Simulation summary

cubic boron monoarsenide (No. 216), H_i by HSE06 hybrid DFT => net spin moment (charge +1) 0 μB, net spin moment (charge 0) 1 μB, net spin moment (charge -1) 0 μB